Crystal	Case	Method	Remark	Result
OH-terminated α-cristobalite SiO₂(101) with 4.9 single Si-OH groups per nm²	band of the torsion of OH bonded to Si (mixed with the bend of OH bonded to Hf; one mode per cell) at the reacting site after the step Hf-O-H* + SiH3(NiPr2) → Hf-O-SiH3* + HNiPr2 (earlier: HfCl4 binds at O-H and loses Cl as HCl, then H2O replaces the grafted group's Cl with OH, releasing HCl (three times)), 1.6 nm² surface cell	DFT (PBEsol)	not checked against measurements; the product may have lower forms; rough, from few k-points	IR intensity per cell summed over both in-plane directions 34 km/mol
β-Si3N4(0001) with 6.0 NH2 and 6.0 NH per nm²	band of the symmetric N-H stretch of weakly hydrogen-bonded NH2 bonded to Si (3 modes per cell) at the reacting site before the step N-H* + HfCp(NMe2)3 → N-Hf(C5H5)(NMe2)2* + HNMe2, 1.5 nm² cell	rev-vdW-DF2	not checked against measurements	integrated IR absorption intensity per cell, polarised along the surface normal 0.0 km/mol
clean Si0.25Ge0.75(001)-2×1	band of the rock of SiH3 bonded to Si (mixed with the motion of the slab's own bonds; 2 modes per cell) at the reacting site after the step SiH4(g) → SiH3* + H* (at the two atoms of one dimer (bare Si and bare Si)), 2.5 nm² surface cell	DFT (PBEsol)	not checked against measurements; the product may have lower forms	integrated IR absorption intensity per cell, polarised along the surface normal 0.9 km/mol
(OH + H)/Ge(100)-(2×1) with one pair on every dimer and all pairs oriented alike along the row	band of the bend of OH bonded to Ge (the lower in wavenumber of 2 such; one mode per cell) at the reacting site after the step O-H* + SiMe3(NMe2) → O-SiMe3* + HNMe2, 1.3 nm² surface cell	DFT (PBEsol)	not checked against measurements; the product may have lower forms; rough, from few k-points	IR intensity per cell summed over both in-plane directions 170 km/mol
AlN(10-10) surface with each top-layer Al capped by one NH₂ and each top-layer N by one H	band of the wag of NH2 bonded to Al and Mo (mixed with the twist of NH2 bonded to Al and Mo; one mode per cell) at the reacting site after the step N-H* + MoO2Cl2 → N-MoO2Cl* + HCl, 0.9 nm² surface cell	r2SCAN+rVV10	not checked against measurements; the product may have lower forms	integrated IR absorption intensity per cell, polarised along the surface normal 6.3 km/mol
otherwise H-terminated Si(110)	band of the bend of SiH bonded to three Si (6 modes per cell) at the reacting site before the step SiHCl3(g) → SiCl3* + H* (at two bonded surface atoms (bare Si and bare Si)), 1.3 nm² surface cell	rev-vdW-DF2	not checked against measurements	integrated IR absorption intensity per cell, polarised along the surface normal 3.7 km/mol
hydroxyl-covered (0001) face of alpha-Al₂O₃ with 15.3 bridged OH groups/nm²	band of the O-H stretch of hydrogen-bonded OH bonded to two Al (one mode per cell) at the reacting site before the step O-H* + O-HfCl3* → (O)2HfCl2* + HCl (earlier: HfCl4 binds at O-H and loses Cl as HCl), 1.4 nm² surface cell	rev-vdW-DF2	not checked against measurements	integrated IR absorption intensity per cell, polarised along the surface normal 8.1 km/mol
H-terminated Si₀.₅Ge₀.₅(100)-(2×1) (one H per dimer atom)	band of the rock of CH3 bonded to Si (mixed with the antisymmetric Si-C stretch of CH3 bonded to Si; the 3rd highest in wavenumber of 3 such; 3 modes per cell) at the reacting site after the step Si-H* + SiMe3(NMe2) → Si-SiMe3* + HNMe2, 1.2 nm² surface cell	r2SCAN+rVV10	not checked against measurements; this method's intensities are noisy on Si and Ge, and weak ones by twofold or more; one random arrangement of the alloy; the product may have lower forms	integrated IR absorption intensity per cell, polarised along the surface normal 0.9 km/mol
hydroxylated monoclinic HfO2(-111), with 2.3 terminal OH, 2.3 bridging OH and 2.3 H2O per nm²	band of the bend of OH bonded to two Hf (mixed with the wag of OH2 bonded to Hf; bend of OH bonded to Hf; the lower in wavenumber of 2 such; 5 modes per cell), 1.3 nm² cell	DFT (PBEsol)	not checked against measurements	integrated IR absorption intensity per cell, polarised along the surface normal 170 km/mol
adsorbate-free Co(0001)	band of the twist of CH2 bonded to C and S (mixed with the rock of CH3 bonded to C; the higher in wavenumber of 2 such; one mode per cell) at the reacting site after the step EtSH → SEt* + H* (EtSH dissociates at a bond to H), 0.8 nm² surface cell	rev-vdW-DF2	not checked against measurements; the product may have lower forms	integrated IR absorption intensity per cell, polarised along the surface normal 0.0 km/mol